compound & space group & theory & result \\
\hline
Mg2HfSn & P4/mmm & r2SCAN meta-GGA & Bader volume averaged over Mg sites 7.0 Å^3; Bader volume averaged over Hf sites 30.9 Å^3; Bader volume averaged over Sn sites 38.6 Å^3 \\
LaUO2(CN2) & Cm & r2SCAN meta-GGA & Bader volume averaged over La sites 19.3 Å^3; Bader volume averaged over U sites 20.4 Å^3; Bader volume averaged over C sites 8.2 Å^3; Bader volume averaged over O sites 13.8 Å^3; Bader volume averaged over N sites 18.5 Å^3 \\
Co7Ga & Fm-3m & r2SCAN meta-GGA & Bader volume averaged over Co sites 11.2 Å^3; Bader volume averaged over Ga sites 11.3 Å^3 \\
TiPd2Au & Pmmn & r2SCAN meta-GGA & Bader volume averaged over Ti sites 9.7 Å^3; Bader volume averaged over Pd sites 16.6 Å^3; Bader volume averaged over Au sites 18.8 Å^3 \\
V2Rh3 & Immm & r2SCAN meta-GGA & Bader volume averaged over V sites 9.5 Å^3; Bader volume averaged over Rh sites 16.2 Å^3 \\
LiMnSb & P4/nmm & r2SCAN meta-GGA & Bader volume averaged over Li sites 4.1 Å^3; Bader volume averaged over Mn sites 16.8 Å^3; Bader volume averaged over Sb sites 46.8 Å^3 \\
Cs2PoBr4Cl2 & I4/mmm & r2SCAN+rVV10 & Bader volume averaged over Cs sites 38.2 Å^3; Bader volume averaged over Po sites 19.6 Å^3; Bader volume averaged over Br sites 38.0 Å^3; Bader volume averaged over Cl sites 33.5 Å^3 \\
Dy3InS6 & Pnnm & r2SCAN meta-GGA & Bader volume averaged over Dy sites 15.5 Å^3; Bader volume averaged over In sites 14.7 Å^3; Bader volume averaged over S sites 25.2 Å^3 \\
C16H8N2 & P-1 & r2SCAN+rVV10 & Bader volume averaged over C sites 10.1 Å^3; Bader volume averaged over H sites 6.4 Å^3; Bader volume averaged over N sites 22.9 Å^3 \\
CaLaZn2Ga2 & P-3m1 & r2SCAN meta-GGA & Bader volume averaged over Ca sites 14.2 Å^3; Bader volume averaged over La sites 23.7 Å^3; Bader volume averaged over Zn sites 21.8 Å^3; Bader volume averaged over Ga sites 26.1 Å^3 \\
Ba2PtAu3Ga4 & P-4m2 & r2SCAN meta-GGA & Bader volume averaged over Ba sites 25.1 Å^3; Bader volume averaged over Pt sites 25.4 Å^3; Bader volume averaged over Au sites 26.9 Å^3; Bader volume averaged over Ga sites 16.8 Å^3 \\
Rh2Pd2Pt & Cmcm & r2SCAN meta-GGA & Bader volume averaged over Rh sites 13.6 Å^3; Bader volume averaged over Pd sites 14.7 Å^3; Bader volume averaged over Pt sites 16.1 Å^3 \\
SrPtIn3 & I4mm & r2SCAN meta-GGA & Bader volume averaged over Sr sites 20.7 Å^3; Bader volume averaged over Pt sites 30.0 Å^3; Bader volume averaged over In sites 25.9 Å^3 \\
Na3Hg2F8 & C2/m & r2SCAN meta-GGA & Bader volume averaged over Na sites 8.1 Å^3; Bader volume averaged over Hg sites 17.0 Å^3; Bader volume averaged over F sites 15.7 Å^3 \\
PtAgAu6 & P4/mmm & r2SCAN meta-GGA & Bader volume averaged over Pt sites 17.5 Å^3; Bader volume averaged over Ag sites 15.0 Å^3; Bader volume averaged over Au sites 17.5 Å^3 \\
HfPdAgAl & F-43m & r2SCAN meta-GGA & Bader volume averaged over Hf sites 13.6 Å^3; Bader volume averaged over Pd sites 22.3 Å^3; Bader volume averaged over Ag sites 20.2 Å^3; Bader volume averaged over Al sites 11.4 Å^3 \\
Sc2Zn3Ge & Fmmm & r2SCAN meta-GGA & Bader volume averaged over Sc sites 11.9 Å^3; Bader volume averaged over Zn sites 18.3 Å^3; Bader volume averaged over Ge sites 23.8 Å^3 \\
Mg2TiPd3 & P4/mmm & r2SCAN meta-GGA & Bader volume averaged over Mg sites 5.7 Å^3; Bader volume averaged over Ti sites 9.8 Å^3; Bader volume averaged over Pd sites 24.8 Å^3 \\
Hf3Co8Ni & R3m & r2SCAN meta-GGA & Bader volume averaged over Hf sites 13.2 Å^3; Bader volume averaged over Co sites 12.9 Å^3; Bader volume averaged over Ni sites 13.7 Å^3 \\
Ti5NiIr4 & P4/mmm & r2SCAN meta-GGA & Bader volume averaged over Ti sites 9.1 Å^3; Bader volume averaged over Ni sites 16.2 Å^3; Bader volume averaged over Ir sites 21.0 Å^3 \\
K3Ag2CdCl9 & P-3m1 & r2SCAN+rVV10 & Bader volume averaged over K sites 23.6 Å^3; Bader volume averaged over Ag sites 15.3 Å^3; Bader volume averaged over Cd sites 14.8 Å^3; Bader volume averaged over Cl sites 30.5 Å^3 \\
C6H6BrCuNO4 & P21/c & r2SCAN+rVV10 & Bader volume averaged over N sites 9.3 Å^3; Bader volume averaged over H sites 4.7 Å^3; Bader volume averaged over Cu sites 9.9 Å^3; Bader volume averaged over C sites 9.5 Å^3; Bader volume averaged over O sites 15.0 Å^3; Bader volume averaged over Br sites 38.5 Å^3 \\
Mg2NiSi2 & C2/m & r2SCAN meta-GGA & Bader volume averaged over Mg sites 6.1 Å^3; Bader volume averaged over Ni sites 17.8 Å^3; Bader volume averaged over Si sites 24.4 Å^3 \\
CaMg4Zn & Pmma & r2SCAN meta-GGA & Bader volume averaged over Ca sites 17.5 Å^3; Bader volume averaged over Mg sites 18.4 Å^3; Bader volume averaged over Zn sites 53.1 Å^3 \\
PdTcF6 & R-3 & r2SCAN meta-GGA & Bader volume averaged over Pd sites 14.8 Å^3; Bader volume averaged over Tc sites 10.3 Å^3; Bader volume averaged over F sites 13.7 Å^3 \\
hcp caesium & - & r2SCAN meta-GGA & Bader volume averaged over Cs sites 122.4 Å^3 \\
alpha-magnesium orthogermanate & - & r2SCAN meta-GGA & Bader volume averaged over Mg sites 4.7 Å^3; Bader volume averaged over Ge sites 7.8 Å^3; Bader volume averaged over O sites 14.7 Å^3 \\
α-TmAlB4 & - & r2SCAN meta-GGA & Bader volume averaged over Tm sites 12.8 Å^3; Bader volume averaged over Al sites 4.6 Å^3; Bader volume averaged over B sites 10.5 Å^3 \\
Y4MgV3O12 & P-1 & r2SCAN+U & Bader volume averaged over Y sites 12.1 Å^3; Bader volume averaged over Mg sites 4.4 Å^3; Bader volume averaged over V sites 7.4 Å^3; Bader volume averaged over O sites 12.4 Å^3 \\
NiRu2Ga3 & Cmmm & r2SCAN meta-GGA & Bader volume averaged over Ni sites 12.3 Å^3; Bader volume averaged over Ru sites 16.3 Å^3; Bader volume averaged over Ga sites 11.1 Å^3 \\
Sr3PdSi2 & P21/c & r2SCAN meta-GGA & Bader volume averaged over Sr sites 22.1 Å^3; Bader volume averaged over Pd sites 35.1 Å^3; Bader volume averaged over Si sites 35.7 Å^3 \\
KLiIn2Br8 & I-4m2 & r2SCAN+rVV10 & Bader volume averaged over K sites 20.5 Å^3; Bader volume averaged over Li sites 5.2 Å^3; Bader volume averaged over In sites 19.3 Å^3; Bader volume averaged over Br sites 43.5 Å^3 \\